Simulation summary

## 4H-silicon carbide, vacancy-Ga pair (V_C–Ga_Si), h site of Si, k site of C, net magnetization 1 μB in the 0 charge state and 0 μB in the -1 charge state, 0 charge state in a metastable structure
DD-r2SCAN results
ΔQ (0/-1): 2.18 amu^½ Å
maximum atomic displacement between charge states 0 and -1: 0.17 Å

## magnesium oxide, As-on-O substitution, charge state +1, 2 unpaired electrons, free-carrier scattering neglected
PBEsol (partly with r2SCAN force constants) + T-matrix and Boltzmann transport results
remark: the same calculation in r2SCAN missed its lab check on dopants that give free carriers; the defect's scattering is probably a little low; leaves out scattering by the defect's spin or reorientation
phononic thermal conductivity at 300 K with 1 × 10¹⁷ defects per cubic centimeter: 54.2 W/m·K
lattice thermal conductivity κL (300 K, 1e18 defects/cm³): 53.7 W/m·K
κL at 300 K with 1 × 10¹⁹ defects/cm³: 50.0 W/m·K
κ_latt(300 K) at a defect concentration of 1×10²⁰ cm⁻³: 33.8 W/m·K
κL at 300 K with 1 × 10²¹ defects/cm³: 13.8 W/m·K

## amorphous indium-gallium oxide (3:1 In:Ga), O atom (bonded to 4 In; to 3 In without the defect; 2.58 Å from the defect) at interstitial H (charge -1; as a hydroxyl; nearest metals In at 2.5 Å, In at 2.5 Å, In at 2.8 Å, In at 3.0 Å and In at 3.1 Å)
LAK on r2SCAN geometries results
remark: such values missed their lab check; a learned potential made the glass; it may ionize in a larger cell; metals trap two of the electrons, and in HSE06 such forms are almost never as stable as charge +1; includes a lasting rearrangement of the glass
¹⁷O C_Q: -2.41 MHz

## dissociative electron ionization of gaseous RuH2(CO)2 to CO, rearranged RuH2(CO)⁺ and 2e⁻
PBE0-D3(BJ)//ωB97X-D3(BJ) results
remark: not checked against measurements; a ground state's spin is unsure
minimum energy thermochemically required for the reaction at 0 K: 9.93 eV